DFT results

DFT-r2SCAN run on Y2ScN3 (space group P-3m1), (10-12) surface finished: electron affinity χ from a semilocal functional = 2.99 eV, depth of the valence band maximum below the vacuum level in semilocal DFT = 3.43 eV
DFT-HSE06 run on AgZnGaSe3 (space group Cm, No. 8) finished: net magnetic moment μ = 0.00 μB per atom
r2SCAN+rVV10 run on (100)-oriented PaHfTc2 surface (space group Fm-3m, No. 225) finished: work function φ = 3.80 eV
the study of doping limits (r2SCAN, against HSE06's band edges) run on Ba3Lu2O6 (space group I4/mmm) finished: n-type doping limit below the conduction band minimum = 0.18 eV, E_F − E_V at the p-type doping limit = 0.41 eV